PBEsol gives Rb₂MnF₄ (rubidium tetrafluoromanganate(II)) in No. 12 (remark: doubtful: it relaxed to a cell whose proportions differ from the given one's by over 8%) a largest atomic spin magnetic moment of 4.487 Bohr magnetons.

PBEsol predicts that a (112̄0)-oriented film of BaF₆Mo (around 11 Å in thickness, indices relative to the ordered structure's axes, outermost F exchanged for Br) (remark: doubtful) has a largest atomic spin magnetic moment of 1.407 Bohr magnetons.